DFT results

[r2SCAN meta-GGA] low-density a-InGaZnO4 model with ρ = 4.75 g·cm⁻³, O atom (bonded to 2 In and 1 Ga; 2.73 Å from the defect) at an O vacancy holding two H (charge 0; as two H on metals; the missing O was bonded to 2 In and 1 Ga; nearest metals Ga at 1.7 Å, In at 2.0 Å, In at 2.4 Å, Ga at 3.3 Å and Zn at 3.8 Å) (remark: such values missed their lab check; a learned potential made the glass): ¹⁷O quadrupolar coupling constant C_Q = 5.49 MHz, quadrupolar asymmetry parameter ηQ = 0.28